ordered K0.5Rb1.5Sr2BiAs (Imm2) by optPBE-vdW -> formation energy -0.79 eV atom⁻¹
Ca6Se3TeS2 (C2/m) by PBEsol (remark: doubtful) -> conduction-band effective mass 0.38 m_0
Ag2Sn3 (P-3m1) by PBEsol+SOC -> near-Fermi-level density of states (DOS, window half-width ≈ 0.2 eV) 0.436 states/eV per atom
ordered Mg0.5Zn0.5Cu (Fm-3m) by PBEsol -> bulk modulus B 103 GPa
Ag2TlBiCl6 (R3), (0001) biaxial strain, ε = +1% by r2SCAN+SOC -> E(ε) − E(0) 0.452 meV per atom, average in-plane normal stress (+ tensile, − compressive) 0.261 GPa
Mg2SiO4 (I-42d) by r2SCAN -> formation energy -3.02 eV atom⁻¹; vs experimental value: Mg2SiO4 (Pnma): formation enthalpy -2174 kJ/mol, or -3.2189 eV/atom (298 K)
ordered Cd0.5Hg0.5S (P3m1), superlattice with a 1 + 1 repeat by r2SCAN -> ρ 6.085 g cm⁻³, average nearest-neighbour interatomic distance 2.553 Å, lattice parameter along the a axis 4.181 Å, lattice parameter c 6.797 Å, mean bond length at the Cd site for 4-fold coordination 2.548 Å, mean bond length at the Hg site for 4-fold coordination 2.566 Å
ordered FrRb3Te1.5Se0.5 (Fmm2) by PBEsol -> hole conductivity effective mass (directional harmonic mean) 1.641 m_0, Hill-averaged shear modulus G_H 5.04 GPa, VRH Young's modulus 13.36 GPa, highest Gamma-point phonon wavenumber of the calculated cell 94.07 cm^-1, ΔH_mix relative to FrRb3Te2 (P-4m2) and FrRb3Se2 (P-4m2) 4.035 meV per atom, Poisson's ratio ν_H in the Hill approximation 0.326
Sc3In3TiSe8 (R-3m) by r2SCAN -> minimum optical phonon frequency ω_min at the Γ point (imaginary modes negative) 29.39 cm^-1
Na2HfWO6 (R-3) by r2SCAN (remark: without LO-TO splitting) -> highest phonon wavenumber at q = 0 (without LO–TO splitting) 939 cm^-1
ordered Ru5Si0.5Ge0.5 (C2/m) by PET-OMat-S (machine-learned potential) -> average volume per atom 13.9 Å3/atom
Rb2Ra2SO2 (C2/m) by r2SCAN+D4 -> ΔH_mix relative to Rb2Ra2O3 (C2/m) and Rb2Ra2S3 (C2/m) -7.624 meV per atom
CsYSe2 (R-3m) by LAK -> hole conductivity effective mass (directional harmonic mean) 0.529 m_0
ordered ScGa0.5Al1.5 (R-3m) by BEEF-vdW -> near-Fermi-level density of states (DOS, window half-width ≈ 0.2 eV) 0.584 states/eV per atom
Al4NAs2P (P3m1) by GFN1-xTB (tight binding) -> Hill-averaged shear modulus G_H 27.04 GPa, VRH Young's modulus 72.12 GPa, single-crystal elastic constant C11 114.8 GPa, single-crystal elastic constant C12 58.46 GPa, single-crystal elastic constant C13 43.11 GPa, single-crystal elastic constant C33 131.5 GPa
CsRb2CeCl6 (R3) by PBEsol (remark: without LO-TO splitting) -> highest phonon wavenumber at q = 0 (without LO–TO splitting) 244 cm^-1